Simulation summary

Within r2SCAN+rVV10, the (100) ZrV2C surface [Cmmm] is found to have a vacuum work function of 4.19 eV.

Cu_Mg in MgHgSeS [R3m] was studied in r2SCAN+rVV10, against HSE06's band edges, where its acceptor level above the VBM equals 0.57 eV and its deepest defect level measured from the nearest band edge equals 0.57 eV.

Within r2SCAN+rVV10, Sn4Sb2P [R-3m] is found to have a density ρ of 6.58 g/cm^3, an energy relative to competing phases of 24 meV/atom, a cohesive energy of 3.29 eV atom⁻¹ and a DOS at the Fermi level of 0.30 per eV per atom.

Within DFT-r2SCAN, the (0001) CaCu5-type YCu5 surface is found to have a surface energy γ of 1.57 J m-2.

Within the study of adsorption in HSE06+D4 (starting from r2SCAN's structures), the (010) surface plane of LaYO2(O2) [Cm] is found to have an E_ads(H) from HSE06+D4 of -1.12 eV.

Within DFT-r2SCAN, the (0001) Ta2V3Os surface [R-3m] is found to have a surface energy γ of 3.44 J m-2.

Within DFT-HSE06, Mg4ZnO5 [I4/m] is found to have a calculated direct gap E_g^dir of 5.76 eV.

K2GeAs2 [Ibam] was studied in DD-RSH-CAM, where its bandgap calculated with the DD-RSH-CAM functional equals 1.97 eV.

Within derived from HSE06, and from the study of self-trapping (r2SCAN, with the carrier's self-interaction removed), with any spin-orbit correction, Sr2ZrSn(BO3)4 [R-3] is found to have a calculated band gap (including any spin-orbit correction) minus the self-trapped electron level depth of 3.27 eV.

Within r2SCAN+rVV10, RuIrSb4C6O6F26 [P1] is found to have a B_0 of 12 GPa.

the (001) Ba2WO5 surface [Pnma] (atoms: as cut) was studied in band alignment in G0W0 (on r2SCAN's bands), where its ionization energy (G0W0) equals 4.38 eV and its electron affinity χ at the G_0W_0 level equals -0.32 eV.

the (0001) BaZnBe2O4 surface [P-62c] was studied in DFT-r2SCAN, where its surface energy γ equals 0.81 J m-2.